(11-20)-oriented HfNbN<sub>2</sub> surface (No. 164), 6.0 Å thick | PBE | density of states N(E) averaged over approximately E<sub>F</sub> ± 0.2 eV 0.630 states/eV per atom